Computed values

Compound, Space group, Functional, Energy to promote an f electron to empty band states (Hubbard-I limit) [eV]
cubic Al4MgSm, "F-43m, #216", GGA-PBEsol, 4.9